formula; symmetry; system; method; remark; result
S₃SeVW; P3m1; point defect I_S (site 1 of 6), on 1 of 18 sublattice sites; r²SCAN+D3(BJ); -; "electronic density of states near the Fermi level (within about 0.4 eV) 0.272 states/eV per atom; spin polarisation near the Fermi level -42.98 %; cell spin magnetic moment 5.004 μB; maximum spin magnetic moment on a single atom 0.844 μB"
Al₂Sc; Cmmm; neutral point defect Hᵢ, 72-site supercell; LDA; -; electronic density of states near the Fermi level (within about 0.4 eV) 0.401 states/eV per atom
Cu₄MgNi₂Sc₅; Cm; -; HSE06; -; "electronic density of states near the Fermi level (within about 0.4 eV) 0.527 states/eV per atom; energy relative to the composition-weighted average of MgSc₅Cu₆ and MgSc₅Ni₆ in their Immm forms 3.874 meV per atom"
Bi₂Hf₄PSb; P3̄m1; -; SOGGA; -; electronic density of states near the Fermi level (within about 0.4 eV) 0.317 states/eV per atom
BaNb₄O₆; Cmmm; -; HSE12s; -; electronic density of states near the Fermi level (within about 0.4 eV) 0.162 states/eV per atom
BiCs₂F₆; P3̄m1; neutral point defect Fᵢ, 27-site supercell; r²SCAN+D3(BJ)-ATM+SOC; doubtful: the average over energy may be far from the value at the Fermi level itself, and can even change the other way; electronic density of states near the Fermi level (within about 0.4 eV) 0.173 states/eV per atom
Al₆CuTi; Cmmm; neutral point defect V_Ti, 32-site supercell; HISS; -; electronic density of states near the Fermi level (within about 0.4 eV) 0.291 states/eV per atom
NbRh; P4/mmm; point defect Sc_Nb, on 1 of 16 sublattice sites; HISS; -; electronic density of states near the Fermi level (within about 0.4 eV) 0.693 states/eV per atom
Ag6Cu; R-3m; -; GGA-PBEsol; -; electronic density of states near the Fermi level (within about 0.4 eV) 0.261 states/eV per atom
CaLa₅; P4/mmm; point defect Hf_Ca, on 1 of 4 sublattice sites; HSE12s; -; electronic density of states near the Fermi level (within about 0.4 eV) 1.302 states/eV per atom
HfZr2TiSi8; Amm2; W substituting for Zr, 1 in 8; r²SCAN+SOC; -; electronic density of states near the Fermi level (within about 0.4 eV) 0.303 states/eV per atom
Ti5VN3; Cmmm; Fe substituting for V, 1 in 4; HSE06; doubtful: the cells may be in different spin or electronic states, so their differences needn't come from the stated change; "electronic density of states near the Fermi level (within about 0.4 eV) 0.322 states/eV per atom; cell spin magnetic moment 5.776 μB"
LiS₂Yb; R3̄m; point defect Cl_S, on 1 of 14 sublattice sites; GGA-PBEsol; -; electronic density of states near the Fermi level (within about 0.4 eV) 3.173 states/eV per atom
AlSr₂Zn₇; P4̄m2; neutral point defect V_Zn (site 4 of 5), 30-site supercell; r²SCAN+rVV10; -; electronic density of states near the Fermi level (within about 0.4 eV) 0.457 states/eV per atom
Mo₃Se₃Te₅V; P3m1; neutral vanadium-on-selenium antisite (site 1 of 3), 36-site supercell; rVV10; doubtful; "electronic density of states near the Fermi level (within about 0.4 eV) 0.292 states/eV per atom; spin polarisation near the Fermi level -4.93 %; cell spin magnetic moment 1.601 μB; maximum spin magnetic moment on a single atom 0.808 μB"
Cu₄MoPt₅; P4/mmm; point defect Pd_Pt (site 2 of 3), 20% Pd-doped; r²SCAN; -; electronic density of states near the Fermi level (within about 0.4 eV) 0.813 states/eV per atom
CaGa₃Pd₂; P6/mmm; point defect Ta_Ca, on 1 of 6 sublattice sites; r²SCAN; -; electronic density of states near the Fermi level (within about 0.4 eV) 0.376 states/eV per atom
C₂N₂Nb₃Ta; P6̄m2; neutral point defect Oᵢ, 32-site supercell; BEEF-vdW; -; electronic density of states near the Fermi level (within about 0.4 eV) 0.353 states/eV per atom
GeSi₅Sn₆; Pm; neutral point defect Si_Sn (site 5 of 6), 24-site supercell; HSE06; -; electronic density of states near the Fermi level (within about 0.4 eV) 0.024 states/eV per atom
HfMo₂N₂Ti; Imma; -; r²SCAN+D3(BJ)-ATM; -; "electronic density of states near the Fermi level (within about 0.4 eV) 0.464 states/eV per atom; energy relative to the composition-weighted average of HfMoN and TiMoN in their P4/nmm forms 18.68 meV per atom"
CaCuIn₂; Cmcm; point defect Sr_Ca, on 1 of 8 sublattice sites; AM05; -; electronic density of states near the Fermi level (within about 0.4 eV) 0.345 states/eV per atom
TaWSi4; C2/m; neutral B interstitial, 36-atom cell; r²SCAN-L; -; electronic density of states near the Fermi level (within about 0.4 eV) 0.209 states/eV per atom
Mn2CrGeS6; R3; neutral Cu interstitial, 30-atom cell; r²SCAN+rVV10; -; "electronic density of states near the Fermi level (within about 0.4 eV) 0.314 states/eV per atom; spin polarisation near the Fermi level 51.56 %; cell spin magnetic moment 31.96 μB; maximum spin magnetic moment on a single atom 4.132 μB"
Mg5Sc4; I4/mmm; neutral Mg vacancy (next to 8 Mg and 4 Sc), 27-atom cell; r²SCAN+rVV10; doubtful: the average over energy may be far from the value at the Fermi level itself, and can even change the other way; electronic density of states near the Fermi level (within about 0.4 eV) 0.885 states/eV per atom